Calculated properties

According to HSE06 ΔSCF on r2SCAN+rVV10 geometries, a C atom (in C5H12CuNO; bonded to 3 H and C) of the adsorbed product of the step O-H* + Cu(dmap)2 → O-Cu(dmap)* + Hdmap (dmap = 1-dimethylamino-2-propoxo) on OH-terminated α-cristobalite SiO₂(101) bearing 4.9 single Si–OH groups per square nanometer (surface coverage 0.61 nm⁻²) (remark: not checked against measurements; the product may have lower forms) has a core-level C 1s binding-energy shift (relative to C bonded to 4 H in gaseous CH4) of 0.05 eV.